Simulation summary

monoclinic SnZrS2Se2 in C2/m | rev-vdW-DF2 | mean density of states in a window of roughly ±0.2 eV centred on E_F: 0.237 states/eV per atom
orthorhombic TaRh6Au2 in Immm | DFT (PBEsol) | mean density of states in a window of roughly ±0.2 eV centred on E_F: 1.127 states/eV per atom
hexagonal RhGa2Al6 in P-62m | r2SCAN+SOC | mean density of states in a window of roughly ±0.2 eV centred on E_F: 0.252 states/eV per atom
tetragonal CaCuAsF in P4/nmm, uniaxially strained by -1% along [100] | r2SCAN+D3(BJ) | mean density of states in a window of roughly ±0.2 eV centred on E_F: 0.340 states/eV per atom | strain-induced change in total energy: 0.197 meV atom⁻¹ | applied uniaxial stress (σ > 0 for tension): -0.790 GPa
tetragonal SrPt2AlGe in P4/nmm, in the SrPt2SnGe lattice | HSE12s+SOC | mean density of states in a window of roughly ±0.2 eV centred on E_F: 0.472 states/eV per atom
orthorhombic FeCuNi3 in Imm2 | HSE06 hybrid DFT | mean density of states in a window of roughly ±0.2 eV centred on E_F: 0.333 states/eV per atom | spin polarization ratio near the Fermi energy: -40.90 % | maximum spin magnetic moment on a single atom: 3.304 μB
tetragonal CrRh4NiAl2 in P4/mmm | DFT (PBEsol) | mean density of states in a window of roughly ±0.2 eV centred on E_F: 1.116 states/eV per atom | spin polarization ratio near the Fermi energy: -15.95 % | maximum spin magnetic moment on a single atom: 2.262 μB | E_MCA (positive: easy axis, negative: easy plane): -0.001 meV atom⁻¹ | volumetric magnetocrystalline anisotropy K_mc (positive for easy axis, negative for easy plane): -0.010 MJ/m³ | μ_orb of the most magnetic element: 0.000 μB
tetragonal Ti5Rh4Al in P4/mmm | r2SCAN+rVV10 | mean density of states in a window of roughly ±0.2 eV centred on E_F: 1.087 states/eV per atom